DFT results

r2SCAN+rVV10 predicts that polar orthorhombic (Pca21) ZrO2 with Ba on 3.12% of the cation sites and compensating vacancies on 1.56% of the O sites (polar-phase (001) in-plane lattice, ε_∥ = -1%, this phase in its lowest-energy epitaxial orientation, single quasirandom Zr31BaO63 supercell) has a volume per cation site of 33.75 Å3 and a mean in-plane stress (tensile positive) of -4.3 GPa. r2SCAN+rVV10 gives polar orthorhombic (Pca21) Hf0.5Zr0.5O2 with Ca on 3.12% of the cation sites and compensating vacancies on 1.56% of the O sites ((111) film at +3% biaxial strain, one quasi-random Zr16Hf15CaO63 cell, uniform polarization reversal with the polar and spacer layers swapping roles) a volume per cation site (TS) of 36.20 Å3 and a computed energy gap (at the transition state) of 4.16 eV. r2SCAN+rVV10 gives wurtzite ZnO with Cd on 25% of the cation sites ((0001) film at +2% biaxial strain, one quasi-random Zn36Cd12O48 cell) a volume per cation site of 25.64 Å3, a ratio of lattice constants c/a of 1.526, an average internal parameter u of 0.3957 and a mean in-plane stress (tensile positive) of 3.3 GPa. r2SCAN+rVV10 predicts that Pbcn-phase Hf0.5Zr0.5O2 with Ce substituting 6.25% of the cations (polar-phase (001) in-plane lattice, ε_∥ = -3%, this phase in its lowest-energy epitaxial orientation, single quasirandom Hf15Zr15Ce2O64 supercell) has a volume per cation site of 36.30 Å3 and a mean in-plane stress (tensile positive) of -6.7 GPa.